Simulation summary

Ga3BO6 (Pnma); G0W0 from r²SCAN (with r²SCAN's spin-orbit coupling added); calculated lowest direct energy gap at the G0W0 level including spin–orbit interaction 5.85 eV; calculated Eg,dir − Eg (G0W0+SOC) 0.10 eV
RbBrF4 (I4/mcm, No. 140); G0W0 from r²SCAN (with r²SCAN's spin-orbit coupling added); calculated lowest direct energy gap at the G0W0 level including spin–orbit interaction 7.75 eV; calculated Eg,dir − Eg (G0W0+SOC) 0.09 eV
Na2Ba2Po2O (I4/mmm, No. 139); G0W0 from r²SCAN (with r²SCAN's spin-orbit coupling added); calculated lowest direct energy gap at the G0W0 level including spin–orbit interaction 2.41 eV; calculated Eg,dir − Eg (G0W0+SOC) 0.04 eV
Li2Ca4Si2O9 (I-42m, No. 121); G0W0 from r²SCAN; calculated lowest direct energy gap at the G0W0 level including spin–orbit interaction 6.43 eV; calculated Eg,dir − Eg (G0W0+SOC) 0.00 eV
CsCl3 (I4/mcm); G0W0 from r²SCAN (with r²SCAN's spin-orbit coupling added); calculated lowest direct energy gap at the G0W0 level including spin–orbit interaction 5.30 eV; calculated Eg,dir − Eg (G0W0+SOC) 0.00 eV
Tl2Pb2O3 (I213, No. 199); G0W0 from r²SCAN (with r²SCAN's spin-orbit coupling added); calculated lowest direct energy gap at the G0W0 level including spin–orbit interaction 3.72 eV; calculated Eg,dir − Eg (G0W0+SOC) 0.33 eV
NaSb3F10 (P63); G0W0 from r²SCAN (with r²SCAN's spin-orbit coupling added); calculated lowest direct energy gap at the G0W0 level including spin–orbit interaction 8.19 eV; calculated Eg,dir − Eg (G0W0+SOC) 0.00 eV
NaNbS3 (Pna21, No. 33); G0W0 from r²SCAN (with r²SCAN's spin-orbit coupling added); calculated lowest direct energy gap at the G0W0 level including spin–orbit interaction 1.31 eV; calculated Eg,dir − Eg (G0W0+SOC) 0.00 eV
CsGa3 (I-4m2, No. 119); G0W0 from r²SCAN (with r²SCAN's spin-orbit coupling added); calculated lowest direct energy gap at the G0W0 level including spin–orbit interaction 0.72 eV; calculated Eg,dir − Eg (G0W0+SOC) 0.24 eV
YGaS3 (R3m, No. 160); G0W0 from r²SCAN (with r²SCAN's spin-orbit coupling added); calculated lowest direct energy gap at the G0W0 level including spin–orbit interaction 2.20 eV; calculated Eg,dir − Eg (G0W0+SOC) 0.00 eV
CsNaO (Pmn21, No. 31); G0W0 from r²SCAN (with r²SCAN's spin-orbit coupling added); calculated lowest direct energy gap at the G0W0 level including spin–orbit interaction 3.46 eV; calculated Eg,dir − Eg (G0W0+SOC) 0.06 eV
Tl4SrV2O8 (I41/a); G0W0 from r²SCAN (with r²SCAN's spin-orbit coupling added); calculated lowest direct energy gap at the G0W0 level including spin–orbit interaction 4.42 eV; calculated Eg,dir − Eg (G0W0+SOC) 0.07 eV
CsTaCl6 (R-3, No. 148); G0W0 from r²SCAN (with r²SCAN's spin-orbit coupling added); calculated lowest direct energy gap at the G0W0 level including spin–orbit interaction 5.18 eV; calculated Eg,dir − Eg (G0W0+SOC) 0.06 eV
Cd2ZnTeO6 (P21/c, No. 14); G0W0 from r²SCAN (with r²SCAN's spin-orbit coupling added); calculated lowest direct energy gap at the G0W0 level including spin–orbit interaction 3.09 eV; calculated Eg,dir − Eg (G0W0+SOC) 0.00 eV
Ca3AsH3 (Pm-3m, No. 221); G0W0 from r²SCAN (with r²SCAN's spin-orbit coupling added); calculated lowest direct energy gap at the G0W0 level including spin–orbit interaction 5.02 eV; calculated Eg,dir − Eg (G0W0+SOC) 0.74 eV
Li2PbGeO4 (I-42m); G0W0 from r²SCAN (with r²SCAN's spin-orbit coupling added); calculated lowest direct energy gap at the G0W0 level including spin–orbit interaction 4.14 eV; calculated Eg,dir − Eg (G0W0+SOC) 0.10 eV